* TiSi2 (Cmcm), Ru at the Si position (Ru(Si)), the lowest of the inequivalent sites: PBEsol on r²SCAN geometries (remark: not checked against measurements) Ru impurity formation energy, referenced to bulk Ru and bulk Si 0.21 eV
* Mo3Si (Pm-3n), Na interstitial defect (Na(i)): PBEsol on r²SCAN geometries (remark: not checked against measurements) solution energy of Na relative to bulk Na 9.63 eV
* HfB2 (P6/mmm), V_Hf–O complex, O next to 1 B, including the vacancy's formation, O taken from H2O with release of H2, removed Hf referred to the pure element: r2SCAN meta-GGA (remark: not checked against measurements) solution energy E_sol excluding zero-point energy 7.28 eV, heat of solution with zero-point correction 7.07 eV
* AlMo3 (Pm-3n), Nb at the Al position (Nb(Al)), rich limits set by the pure elements or spontaneous vacancies, ignoring other compounds: RPBE on r²SCAN geometries (remark: not checked against measurements) heat of solution of bulk niobium at the Mo-rich limit 0.64 eV, heat of solution of bulk niobium at the Al-rich limit 1.56 eV